Simulation summary

Task: estimate the r2SCAN molecular dynamics result for the recoil ejection of GeCl3 from the surface of Cl-modified Ge(100) (9.4 Cl atoms/nm² added to the clean p(2×2) buckled-dimer surface) (kick along the outward normal to the group GeCl3 as a whole, which has 1 Ge-Ge bond to the surface and whose Ge lies 1.39 Å below the highest atom, 1.28 nm² cell at 0 K) (remark: this method missed its lab check on differences between elements' cohesive energies; may be off, as the trajectory didn't conserve energy well; the threshold for a recoil of one of its atoms alone could be quite different).
Answer: threshold recoil energy 2.66 eV and ratio of the threshold recoil energy to the frozen-atom removal energy 1.24

Task: estimate the r2SCAN molecular dynamics result for the recoil ejection of Nb from the surface of bare Nb(100) (kick along the outward normal to the Nb atom, which has 9 Nb-Nb bonds to the surface and is outermost, 0.87 nm² cell at 0 K) (remark: this method missed its lab check on differences between elements' cohesive energies).
Answer: threshold recoil energy 7.42 eV and ratio of the threshold recoil energy to the frozen-atom removal energy 1.07

Q: What does r2SCAN molecular dynamics give for the recoil ejection of W from the surface of tungsten (110) (clean starting surface, added oxygen coverage 1.2 nm⁻²) (kick along the outward normal to the W atom, which has 10 W-W and 1 W-O bonds to the surface and lies 1.16 Å below the highest atom, 0.85 nm² cell at 0 K) (remark: this method missed its lab check on differences between elements' cohesive energies; the free atom's calculated spin isn't the real one's; it probably has to squeeze past another atom)?
A: The threshold recoil energy is 10.9 eV and the ratio of the threshold recoil energy to the frozen-atom removal energy is 1.05.

Task: estimate the r2SCAN molecular dynamics result for the recoil ejection of AlF3 from the surface of (1-102)-oriented fluorinated α-Al2O3 with 8.2 terminal F per nm² and 8.2 bridging F per nm² (kick along the outward normal to the group AlF3 as a whole with ligands that it shared with its neighbours, which has 3 Al-O and 4 F-Al bonds to the surface and whose Al lies 1.57 Å below the highest atom, 1.22 nm² cell at 0 K) (remark: not checked against measurements; may be off, as the trajectory didn't conserve energy well; the threshold for a recoil of one of its atoms alone could be quite different).
Answer: threshold recoil energy 9.58 eV and ratio of the threshold recoil energy to the frozen-atom removal energy 0.84

Q: What does r2SCAN molecular dynamics give for the recoil ejection of MoCl3 from the surface of MoS2 monolayer with 2.9 added Cl atoms/nm² (kick along the outward normal to the group MoCl3 as a whole, which has 2 Mo-S bonds to the surface and whose Mo lies 2.06 Å below the highest atom, 1.40 nm² cell at 0 K) (remark: not checked against measurements; the threshold for a recoil of one of its atoms alone could be quite different)?
A: The threshold recoil energy (at which the Mo leaves as MoCl3S) is 1.51 eV.

Q: What does r2SCAN molecular dynamics give for the recoil ejection of F from the surface of restructured form of amorphous InGaZnO4 with OH, subsequently with OH swapped for F at 1.7/nm² (kick along the outward normal to the F atom, which has 1 F-In bond to the surface and lies 0.55 Å below the highest atom, 1.16 nm² cell at 0 K) (remark: not checked against measurements; the fragment may still share charge with the slab where its flight was stopped; a learned potential made the glass)?
A: The threshold recoil energy is 5.72 eV and the ratio of the threshold recoil energy to the frozen-atom removal energy is 1.10.

Task: estimate the r2SCAN molecular dynamics result for the recoil ejection of Cl from the surface of amorphous HfO2 surface with 6.7 nm⁻² OH, modified by OH→Cl replacement at 5.0 nm⁻² (kick along the outward normal to the Cl atom, which has 3 Cl-Hf bonds to the surface and lies 2.01 Å below the highest atom, 1.19 nm² cell at 0 K) (remark: not checked against measurements; the fragment may still share charge with the slab where its flight was stopped; a learned potential made the glass).
Answer: threshold recoil energy 7.42 eV and ratio of the threshold recoil energy to the frozen-atom removal energy 1.32

Task: estimate the r2SCAN molecular dynamics result for the recoil ejection of S from the surface of molybdenum (100) (clean starting surface, added sulfur coverage 10.1 nm⁻²) (kick along the outward normal to the S atom, which has 4 S-Mo bonds to the surface and is outermost, 0.79 nm² cell at 0 K) (remark: this method missed its lab check on differences between elements' cohesive energies).
Answer: threshold recoil energy 5.53 eV and ratio of the threshold recoil energy to the frozen-atom removal energy 1.02

Task: estimate the r2SCAN molecular dynamics result for the recoil ejection of SiCl from the surface of Si0.5Ge0.5(100)-(2×1), with one Cl on each dimer atom (kick along the outward normal to the group SiCl as a whole, which has 2 Si-Si and 1 Si-Ge bonds to the surface and whose Si lies 2.10 Å below the highest atom, 1.22 nm² cell at 0 K) (remark: not checked against measurements; the threshold for a recoil of one of its atoms alone could be quite different).
Answer: threshold recoil energy 8.49 eV and ratio of the threshold recoil energy to the frozen-atom removal energy 1.41

Task: estimate the r2SCAN molecular dynamics result for the recoil ejection of MgF4 from the surface of MgO(100) with 2 F substituted for each O at 11.4 per nm², from the bare surface (kick along the outward normal to the group MgF4 as a whole with ligands that it shared with its neighbours, which has 1 Mg-F and 7 F-Mg bonds to the surface and whose Mg lies 0.45 Å below the highest atom, 1.41 nm² cell at 0 K) (remark: not checked against measurements; the fragment may still share charge with the slab where its flight was stopped; the threshold for a recoil of one of its atoms alone could be quite different).
Answer: threshold recoil energy 23.2 eV and ratio of the threshold recoil energy to the frozen-atom removal energy 1.25

Task: estimate the r2SCAN molecular dynamics result for the recoil ejection of CuH from the surface of initially bare Cu(111), then modified (added H: 1.5 per nm²) (kick along the outward normal to the group CuH as a whole with ligands that it shared with its neighbours, which has 9 Cu-Cu and 2 H-Cu bonds to the surface and whose Cu lies 0.96 Å below the highest atom, 0.66 nm² cell at 0 K) (remark: this method missed its lab check on differences between elements' cohesive energies; may be off, as the trajectory didn't conserve energy well).
Answer: threshold recoil energy 4.73 eV and ratio of the threshold recoil energy to the frozen-atom removal energy 0.98

Q: What does r2SCAN molecular dynamics give for the recoil ejection of In from the surface of pristine InP(110) (kick along the outward normal to the In atom, which has 3 In-P bonds to the surface and lies 0.64 Å below the highest atom, 1.47 nm² cell at 0 K) (remark: not checked against measurements)?
A: The threshold recoil energy is 6.61 eV and the ratio of the threshold recoil energy to the frozen-atom removal energy is 1.11.